Ti5NaO10 (No. 10) by DFT (r2SCAN) -> density 3.65 g/cm³, energy above competing phases 96 meV/atom, cohesive energy 6.42 eV/atom, states at Fermi level 0.18 per eV per atom
InCuSe2 (No. 12) by r2SCAN+rVV10 -> density 5.94 g/cm³, energy above competing phases 77 meV/atom, cohesive energy 3.51 eV/atom, states at Fermi level 0.03 per eV per atom [experiment: InCuSe2 (I-42d): cohesive energy 3.239 eV per atom (mass spectrometry); InCuSe2 (chalcopyrite, I-42d): density 5.77 g/cm³]